DFT results

| Compound | System | Method | Remark | Result |
|---|---|---|---|---|
| a free-standing (001) film of 6 cation layers cut from monoclinic (P21/c) Hf0.5Zr0.5O2 | Hf and Zr in alternate planes, with 2 × (O replaced by 2 F) on each face per 27 Å² cell | r²SCAN+rVV10 | not checked against measurements | average bond length of surface F bonded to 1 cation 1.89 Å; avg. Bader charge of surface F (1-fold cation-coordinated) -0.66 e; average surface M–F_2c bond length 2.09 Å; average Bader charge of 2-fold coordinated surface F -0.74 e; average surface M–O_3c bond length 2.09 Å; average Bader charge of 3-fold coordinated surface O -1.30 e |
| NiSi(010) (clean surface, Pnma indexing, b = shortest axis) | surface Ni atom (bonded to H and 4 Si, and to Al of the adsorbate; 0.1 Å above the adsorbate-free surface's top heavy atom) beside reacted AlH3(NMe3) (split into C3H11AlN (on Ni and Si) and H (on Si)), coverage = 0.89/nm2 | r²SCAN+rVV10 | the thin slab distorts; the surface is metastable, as it has a lower form; other products may be lower | Ni–H bond length 1.56 Å; shortest Ni–Si bond length 2.26 Å; Ni-Si bond length (max) 2.39 Å; interatomic distance of the Ni-Al bond (substrate to adsorbate) 2.35 Å |
| α-cristobalite SiO2(101) with 4.9 NH2 per nm² | reaction N-H* + MoCl5 → N-MoCl4* + HCl, 1.63 nm² cell | r²SCAN+rVV10 | not checked against measurements; the adsorbed by-product has given its proton to another atom; the slab has a lower form; the surface is metastable, as it has a lower form | ΔE, separated reactants → adsorbed products -1.31 eV; by-product desorption energy 0.89 eV |
| amorphous InGaZnO<sub>4</sub> | O atom (neighbours Ga at 1.89 Å (which has 4 O), Zn at 1.98 Å (4 O), Zn at 2.07 Å (4 O), In at 2.24 Å (5 O); 3.23 Å from the defect) at an O vacancy (charge +2; the missing O was bonded to 1 In, 1 Ga and 1 Zn; nearest metals Zn at 2.0 Å, Ga at 2.3 Å, In at 2.5 Å, Ga at 3.1 Å and Ga at 3.3 Å) | r2SCAN | such values missed their lab check; a learned potential made the glass | ¹⁷O C_Q -1.88 MHz; asymmetry parameter η of the electric field gradient tensor 0.50 |